r²SCAN+rVV10 run on bare AlN(10-10), C atom (in C5H2F5O2; bonded to 3 F and C) of reacted hexafluoroacetylacetone (enol) (split into C5H2F5O2 (on Al and N) and F (on Al)), coverage 1.08 per nm² (remark: other products may be lower) finished: d_min(C–F) = 1.30 Å, maximum bond distance r_max(C–F) = 1.48 Å, bond length d(C-C) = 1.53 Å, height relative to the topmost heavy atom of the surface before adsorption = 2.3 Å